DFT results

When VAgAl2 [#123] is calculated with DFT (PBEsol), the C13 is 96.02 GPa, the C33 is 173.3 GPa, the C44 is 62.11 GPa, the Poisson's ratio νH in the Hill approximation is 0.308, the longitudinal sound velocity vl (polycrystalline) is 5.907 km/s and the polycrystalline transverse sound velocity is 3.112 km/s.
When RuNi3Cu2 [P3m1] is calculated with DFT (PBEsol), the C13 is 128.0 GPa, the C33 is 376.6 GPa, the C44 is 81.16 GPa, the maximum site-projected spin moment is 0.607 Bohr magnetons, the Poisson's ratio νH in the Hill approximation is 0.319 and the longitudinal sound velocity vl (polycrystalline) is 5.871 km/s.
When FeCo3Pd2 [P-3m1] is calculated with DFT (PBEsol), the C13 is 157.5 GPa, the C33 is 360.5 GPa, the C44 is 56.94 GPa, the maximum site-projected spin moment is 2.580 Bohr magnetons, the Poisson's ratio νH in the Hill approximation is 0.355 and the longitudinal sound velocity vl (polycrystalline) is 5.451 km/s.
When Sr2Ca2SbBiO [#107] is calculated with DFT (PBEsol), the C13 is 23.06 GPa, the C33 is 81.81 GPa, the C44 is 25.74 GPa, the Poisson's ratio νH in the Hill approximation is 0.221, the longitudinal sound velocity vl (polycrystalline) is 4.151 km/s and the polycrystalline transverse sound velocity is 2.484 km/s.
We ran DFT (PBEsol) on Sc2IrAl [#123] and found that its C13 is 95.19 GPa, its C33 is 135.3 GPa, its C44 is 86.10 GPa and its Poisson's ratio νH in the Hill approximation is 0.380.
We ran DFT (PBEsol) on Fe4Co3 [#139] and found that its C13 is 173.0 GPa, its C33 is 297.0 GPa, its C44 is 140.5 GPa, its maximum site-projected spin moment is 2.758 Bohr magnetons, its Poisson's ratio νH in the Hill approximation is 0.300 and its longitudinal sound velocity vl (polycrystalline) is 6.362 km/s.
We ran DFT (PBEsol) on IrCo2Pt [#129] and found that its C13 is 194.2 GPa, its C33 is 381.8 GPa, its C44 is 161.2 GPa, its maximum site-projected spin moment is 1.591 Bohr magnetons, its Poisson's ratio νH in the Hill approximation is 0.288 and its longitudinal sound velocity vl (polycrystalline) is 5.090 km/s.
We ran rVV10 on ordered MgSe0.8Te0.2 [#119] and found that its C13 is 37.68 GPa, its C33 is 53.10 GPa, its C44 is 21.66 GPa, its Poisson's ratio νH in the Hill approximation is 0.344, its longitudinal sound velocity vl (polycrystalline) is 4.374 km/s and its polycrystalline transverse sound velocity is 2.131 km/s.
When CaCo4In6 [#121] is calculated with DFT (PBEsol), the C13 is 72.44 GPa, the C33 is 140.8 GPa, the C44 is 44.28 GPa, the maximum site-projected spin moment is 0.804 Bohr magnetons, the Poisson's ratio νH in the Hill approximation is 0.316 and the longitudinal sound velocity vl (polycrystalline) is 4.259 km/s.
When Ba2CuZn [R3m] is calculated with DFT (PBEsol), the C13 is 7.72 GPa, the C33 is 19.02 GPa, the C44 is 4.50 GPa, the Poisson's ratio νH in the Hill approximation is 0.320, the longitudinal sound velocity vl (polycrystalline) is 2.258 km/s and the polycrystalline transverse sound velocity is 1.162 km/s.
We ran r2SCAN meta-GGA on Co3Ga2 [#123] (remark: doubtful) and found that its C13 is 143.4 GPa, its C33 is 275.7 GPa, its C44 is 119.9 GPa, its maximum site-projected spin moment is 2.183 Bohr magnetons, its Poisson's ratio νH in the Hill approximation is 0.293 and its longitudinal sound velocity vl (polycrystalline) is 5.714 km/s.
We ran DFT (PBEsol) on V2ZnN [#166] and found that its C13 is 118.3 GPa, its C33 is 298.4 GPa, its C44 is 100.4 GPa, its Poisson's ratio νH in the Hill approximation is 0.246, its longitudinal sound velocity vl (polycrystalline) is 7.086 km/s and its polycrystalline transverse sound velocity is 4.114 km/s.
We ran r2SCAN meta-GGA on Mn2Co4Ga2C [#139] (remark: doubtful: it relaxed to a cell whose proportions differ from the given one's by over 8%) and found that its C13 is 148.3 GPa, its C33 is 307.9 GPa, its C44 is 105.7 GPa, its maximum site-projected spin moment is 2.795 Bohr magnetons, its Poisson's ratio νH in the Hill approximation is 0.290 and its longitudinal sound velocity vl (polycrystalline) is 6.341 km/s.
We ran DFT (PBEsol) on SrBeAsH [#156] and found that its C13 is 28.60 GPa, its C33 is 96.74 GPa, its C44 is 54.93 GPa, its Poisson's ratio νH in the Hill approximation is 0.176, its longitudinal sound velocity vl (polycrystalline) is 5.409 km/s and its polycrystalline transverse sound velocity is 3.393 km/s.
We ran DFT (PBEsol) on FrInO2 [I-42d] and found that its C13 is 41.63 GPa, its C33 is 44.56 GPa, its C44 is 23.28 GPa, its Poisson's ratio νH in the Hill approximation is 0.346, its longitudinal sound velocity vl (polycrystalline) is 3.148 km/s and its polycrystalline transverse sound velocity is 1.526 km/s.
We ran r2SCAN meta-GGA on Hf6FeAs2 [#189] (remark: doubtful) and found that its C13 is 92.83 GPa and its C33 is 235.6 GPa.
When RhMn3Se8 [P-3m1] is calculated with r2SCAN+rVV10, the C13 is 29.41 GPa, the C33 is 41.79 GPa, the C44 is 14.38 GPa, the maximum site-projected spin moment is 3.350 Bohr magnetons and the Poisson's ratio νH in the Hill approximation is 0.313.
When Fe3Co2PtNi6 [#156] is calculated with DFT (PBEsol), the C13 is 126.5 GPa, the C33 is 397.2 GPa, the C44 is 37.74 GPa, the maximum site-projected spin moment is 2.659 Bohr magnetons and the Poisson's ratio νH in the Hill approximation is 0.359.
When RbKCdO2 [I4mm] is calculated with DFT (PBEsol), the C13 is 23.91 GPa, the C33 is 82.66 GPa, the C44 is 9.01 GPa, the Poisson's ratio νH in the Hill approximation is 0.311, the longitudinal sound velocity vl (polycrystalline) is 3.440 km/s and the polycrystalline transverse sound velocity is 1.802 km/s.
When AlGeP [#156] is calculated with DFT (PBEsol), the C13 is 39.63 GPa, the C33 is 160.5 GPa, the C44 is 40.15 GPa, the Poisson's ratio νH in the Hill approximation is 0.257, the hardness (Vickers, empirical estimate) is 7.015 GPa and the longitudinal sound velocity vl (polycrystalline) is 6.487 km/s.
When ordered Ta0.5Nb0.5W [#123] is calculated with DFT (PBEsol), the C13 is 189.6 GPa, the C33 is 397.1 GPa, the C44 is 72.17 GPa, the Poisson's ratio νH in the Hill approximation is 0.356, the longitudinal sound velocity vl (polycrystalline) is 4.764 km/s and the polycrystalline transverse sound velocity is 2.250 km/s.
When Fe4Pt3Ni [P4/mmm] is calculated with DFT (PBEsol), the C13 is 171.5 GPa, the C33 is 329.4 GPa, the C44 is 131.1 GPa, the maximum site-projected spin moment is 2.861 Bohr magnetons, the Poisson's ratio νH in the Hill approximation is 0.293 and the longitudinal sound velocity vl (polycrystalline) is 5.144 km/s.
We ran DFT (PBEsol) on ordered ZnS0.4Te0.6 [#119] and found that its C13 is 47.71 GPa, its C33 is 77.74 GPa, its C44 is 35.21 GPa, its Poisson's ratio νH in the Hill approximation is 0.304, its longitudinal sound velocity vl (polycrystalline) is 4.231 km/s and its polycrystalline transverse sound velocity is 2.246 km/s.
We ran DFT (PBEsol) on Zr4VCN4 [I4mm] and found that its C13 is 108.1 GPa, its C33 is 549.0 GPa, its C44 is 129.6 GPa, its maximum site-projected spin moment is 0.282 Bohr magnetons, its Poisson's ratio νH in the Hill approximation is 0.240 and its longitudinal sound velocity vl (polycrystalline) is 8.121 km/s.
When Ti2CAs [#166] is calculated with DFT (PBEsol), the C13 is 139.2 GPa, the C33 is 211.7 GPa, the C44 is 96.01 GPa, the Poisson's ratio νH in the Hill approximation is 0.381, the longitudinal sound velocity vl (polycrystalline) is 6.328 km/s and the polycrystalline transverse sound velocity is 2.778 km/s.
When K4H3F [I4/mmm] is calculated with DFT (PBEsol), the C13 is 7.77 GPa, the C33 is 38.52 GPa, the C44 is 11.04 GPa, the Poisson's ratio νH in the Hill approximation is 0.217, the longitudinal sound velocity vl (polycrystalline) is 4.452 km/s and the polycrystalline transverse sound velocity is 2.675 km/s.
We ran DFT (PBEsol) on ScGeNbO6 [#102] and found that its C13 is 141.0 GPa, its C33 is 456.0 GPa, its C44 is 90.29 GPa and its Poisson's ratio νH in the Hill approximation is 0.291.
When Ir3Zn [#139] is calculated with DFT (PBEsol), the C13 is 236.3 GPa, the C33 is 454.8 GPa, the C44 is 176.7 GPa, the Poisson's ratio νH in the Hill approximation is 0.303, the longitudinal sound velocity vl (polycrystalline) is 5.064 km/s and the polycrystalline transverse sound velocity is 2.690 km/s.
When Rb2PdH2 [I4/mmm] is calculated with DFT (PBEsol), the C13 is 6.92 GPa, the C33 is 32.95 GPa, the C44 is 4.87 GPa, the Poisson's ratio νH in the Hill approximation is 0.283, the longitudinal sound velocity vl (polycrystalline) is 2.592 km/s and the polycrystalline transverse sound velocity is 1.427 km/s.
When Co3NiCu2 [P-6m2] is calculated with DFT (PBEsol), the C13 is 117.6 GPa, the C33 is 372.2 GPa, the C44 is 66.70 GPa, the maximum site-projected spin moment is 1.592 Bohr magnetons, the Poisson's ratio νH in the Hill approximation is 0.333 and the longitudinal sound velocity vl (polycrystalline) is 5.811 km/s.
We ran DFT (PBEsol) on Cd6S2Se3Te [#157] and found that its C13 is 38.04 GPa, its C33 is 84.28 GPa, its C44 is 13.25 GPa, its Poisson's ratio νH in the Hill approximation is 0.367, its longitudinal sound velocity vl (polycrystalline) is 3.653 km/s and its polycrystalline transverse sound velocity is 1.676 km/s.
We ran DFT (PBEsol) on AlSnO3 [#162] and found that its C13 is 54.18 GPa, its C33 is 158.7 GPa, its C44 is 23.86 GPa, its Poisson's ratio νH in the Hill approximation is 0.314, its longitudinal sound velocity vl (polycrystalline) is 6.055 km/s and its polycrystalline transverse sound velocity is 3.153 km/s.